- ordered Ga0.5In0.5P0.5Sb0.5 (R3m), (11-20) facet, thickness t = 6.4 Å: DFT (PBE) electron affinity 4.55 eV
- Ag3Al5 (Amm2), neutral Al vacancy (site 1 of 4), 32-atom cell: DFT (PBEsol) mean outward NN displacement Δr around the defect -0.041 Å, maximum atomic displacement in the host lattice 0.086 Å
- CaGaPt (Pnma), (010) facet, thickness t = 4.4 Å: r2SCAN meta-GGA WF 2.62 eV
- wurtzite HgSe (P63mc), (10-10) facet, thickness t = 7.5 Å: DFT (PBEsol) mean nearest-neighbour distance 2.589 Å, z_max − z_min of the slab's atomic positions 5.475 Å, shortest interatomic distance d_min 2.549 Å